initially bare Pd(110), after adsorbing 18.7 Cl per nm², 0.86 nm² cell by r2SCAN+rVV10 (remark: a rebuilt layer, which a real surface needn't reach; from a provisional projection; its electronic state is in doubt; r2SCAN+rVV10's magnetism here may be an artefact) → mean ICOHP of the intact back bonds to Pd before the modification (lifted surface Pd bonded to 4 Cl of the added atoms) -1.00 eV, mean ICOHP of the intact back bonds to Pd after the modification (lifted surface Pd bonded to 4 Cl of the added atoms) -0.52 eV